DFT results

CrRu2Zn (P4/mmm, tetragonal)
functional: r2SCAN
mean Bader atomic volume of chromium: 9.3 Å^3
mean Bader atomic volume of ruthenium: 16.1 Å^3
mean Bader atomic volume of zinc: 10.8 Å^3

Cr3Rh4Si (I4/mmm)
functional: r2SCAN
mean Bader atomic volume of chromium: 10.2 Å^3
mean Bader atomic volume of rhodium: 16.4 Å^3
mean Bader atomic volume of silicon: 10.9 Å^3

Na2TlPbCl6 (R3)
functional: r2SCAN+rVV10
mean Bader atomic volume of sodium: 9.1 Å^3
mean Bader atomic volume of thallium: 24.3 Å^3
mean Bader atomic volume of lead: 24.7 Å^3
mean Bader atomic volume of chlorine: 33.9 Å^3

TlCu6O8Br (Fm-3m, cubic)
functional: r2SCAN
mean Bader atomic volume of thallium: 13.8 Å^3
mean Bader atomic volume of copper: 10.3 Å^3
mean Bader atomic volume of bromine: 31.4 Å^3
mean Bader atomic volume of oxygen: 10.9 Å^3

V6CrGa (Amm2)
functional: r2SCAN
mean Bader atomic volume of vanadium: 12.3 Å^3
mean Bader atomic volume of chromium: 14.4 Å^3
mean Bader atomic volume of gallium: 16.8 Å^3

W3MoTe2Se6 (P-6m2, hexagonal)
functional: r2SCAN+rVV10
mean Bader atomic volume of tungsten: 14.5 Å^3
mean Bader atomic volume of molybdenum: 15.3 Å^3
mean Bader atomic volume of tellurium: 28.0 Å^3
mean Bader atomic volume of selenium: 24.5 Å^3

MgZr4Pd5 (P4/mmm, tetragonal)
functional: r2SCAN
mean Bader atomic volume of magnesium: 5.9 Å^3
mean Bader atomic volume of zirconium: 14.4 Å^3
mean Bader atomic volume of palladium: 23.5 Å^3

Al2Se3 (Pnma)
functional: r2SCAN
mean Bader atomic volume of aluminum: 6.0 Å^3
mean Bader atomic volume of selenium: 35.9 Å^3

Sr4Ta3O10 (I4/mmm, tetragonal)
functional: r2SCAN
mean Bader atomic volume of strontium: 16.8 Å^3
mean Bader atomic volume of tantalum: 9.8 Å^3
mean Bader atomic volume of oxygen: 13.6 Å^3

Tb3OsO7 (Cmcm)
functional: r2SCAN
mean Bader atomic volume of terbium: 13.7 Å^3
mean Bader atomic volume of osmium: 10.6 Å^3
mean Bader atomic volume of oxygen: 12.9 Å^3

CaYPd4In2 (P-6m2, hexagonal)
functional: r2SCAN
mean Bader atomic volume of calcium: 13.5 Å^3
mean Bader atomic volume of yttrium: 15.4 Å^3
mean Bader atomic volume of palladium: 22.9 Å^3
mean Bader atomic volume of indium: 21.4 Å^3

potassium hexaiodotellurate (P21/c, monoclinic)
functional: r2SCAN+rVV10
mean Bader atomic volume of potassium: 23.0 Å^3
mean Bader atomic volume of tellurium: 23.1 Å^3
mean Bader atomic volume of iodine: 50.1 Å^3

Hg2P3Br (Pbcn)
functional: r2SCAN
mean Bader atomic volume of mercury: 25.2 Å^3
mean Bader atomic volume of phosphorus: 20.1 Å^3
mean Bader atomic volume of bromine: 33.1 Å^3

Sc3OsO (Cmcm)
functional: r2SCAN
mean Bader atomic volume of scandium: 11.5 Å^3
mean Bader atomic volume of osmium: 33.0 Å^3
mean Bader atomic volume of oxygen: 12.8 Å^3

Cs2Ce3Br8 (P-1)
functional: r2SCAN+U
mean Bader atomic volume of cesium: 39.6 Å^3
mean Bader atomic volume of cerium: 25.2 Å^3
mean Bader atomic volume of bromine: 41.6 Å^3

Mg5Ni6Ge (Immm)
functional: r2SCAN
mean Bader atomic volume of magnesium: 5.3 Å^3
mean Bader atomic volume of nickel: 19.7 Å^3
mean Bader atomic volume of germanium: 15.3 Å^3